Simulation summary

gas-phase reaction ZrCl3(NHiPr) → ZrCl3(NH2) + propene by CCSD(T)//PBE0-D3(BJ) (remark: not checked against measurements) => ΔH‡_298K for a single step 286.7 kJ/mol